Q: What does PBE0-D3(BJ) give for the gas-phase reaction Cu(Me-amd) → Cu + Me-amd (Me-amd: N,N'-dimethylacetamidinato)?
A: The shortest Cu-N distance to the leaving ligand in the reactant is 1.998 Å, the r_max(Cu–N), leaving ligand, reactant is 2.003 Å, the overall Wiberg-Mayer bond order between the leaving ligand and the rest of the complex is 0.68, the net charge on the dissociating ligand in the undissociated reactant from Bader analysis is -0.57 e and the vertical electronic dissociation energy (unrelaxed fragments) is 265 kJ/mol.